1. ScNiSn2 (Cmcm): r2SCAN meta-GGA electric field gradient V_zz at Sc 2.44 ×10²¹ V/m², EFG asymmetry parameter η at the Sc site 0.36, Sc quadrupolar coupling magnitude 13.0 MHz, highest NQR transition frequency for Sc 2.74 MHz, electric field gradient V_zz at Ni 1.49 ×10²¹ V/m², EFG asymmetry parameter η at the Ni site 0.53
2. Mg3Sn(CO3)4 (R32): r2SCAN meta-GGA electric field gradient V_zz at Mg 0.38 ×10²¹ V/m², EFG asymmetry parameter η at the Mg site 0.13, Mg quadrupolar coupling magnitude 1.83 MHz, highest NQR transition frequency for Mg 0.547 MHz, electric field gradient V_zz at Sn -4.18 ×10²¹ V/m², EFG asymmetry parameter η at the Sn site 0.00